Calculated properties

Q: What does DFT (r2SCAN) give for LaIrGe3 (lanthanum iridium germanide) (I4mm)?
A: The density is 9.12 g/cc, the E_compound − E_competing phases is -57 meV atom⁻¹, the cohesion energy is 5.30 eV atom⁻¹ and the total DOS at the Fermi energy is 0.28 per eV per atom.

Q: What does DFT-PBEsol give for AuSi (Cmcm)?
A: The density is 8.59 g/cc, the E_compound − E_competing phases is -9 meV atom⁻¹ and the total DOS at the Fermi energy is 0.05 per eV per atom.

Q: What does DFT (r2SCAN) give for intermetallic Fe3Ir (Fm-3m)?
A: The density is 11.74 g/cc, the E_compound − E_competing phases is 7 meV atom⁻¹, the cohesion energy is 5.44 eV atom⁻¹ and the total DOS at the Fermi energy is 0.28 per eV per atom.

Q: What does r2SCAN+rVV10 give for SiAsS (P-1)?
A: The density is 3.22 g/cc, the E_compound − E_competing phases is 67 meV atom⁻¹ and the cohesion energy is 4.00 eV atom⁻¹.